SrAu2Zn2 (P4/nmm) by DFT-r2SCAN -> bulk elastic modulus 75 GPa
Ca8Cu (Fm-3m) by PET-OMat-S (machine-learned potential) -> bulk elastic modulus 18 GPa
LiZrPt2 (P4/mmm) by DFT-PBEsol (remark: doubtful) -> bulk elastic modulus 157 GPa
Hf3SnS7Se (P3m1) by r2SCAN+D3(BJ) -> bulk elastic modulus 38 GPa
SrNb2O5 (Cmmm) by MACE-MPA-0 (machine-learned potential) -> bulk elastic modulus 175 GPa
ZrSe (P63/mmc) by SOGGA -> bulk elastic modulus 135 GPa
Rh3Co4Ag (Pmm2) by SevenNet-0 (machine-learned potential) -> bulk elastic modulus 172 GPa
C4H20B4F2N2O6 (P-1), at 3 GPa by r2SCAN+D3(BJ) -> bulk elastic modulus 37 GPa
ordered Cd0.6Zn0.4Se (I-4m2) by PET-OMAD-S (machine-learned potential) -> bulk elastic modulus 55 GPa
V3W5 (Im-3m) by MACE-MPA-0 (machine-learned potential) -> bulk elastic modulus 314 GPa
Al2B2P3Sb (R3m) by PET-MAD-S 1.6 (machine-learned potential) -> bulk elastic modulus 98 GPa
Sc5Co4In (P4/mmm) by DFT-PBEsol -> bulk elastic modulus 109 GPa
CrPt2Ga (P4/mmm) by DFT-r2SCAN -> bulk elastic modulus 194 GPa
Pt4Au2Ag3 (C2/m) by EAM (force field) -> bulk elastic modulus 199 GPa
Co4N (Pm-3m) by DFT-PBEsol -> bulk elastic modulus 253 GPa
LaMgPS (R-3m) by DFT-r2SCAN -> bulk elastic modulus 63 GPa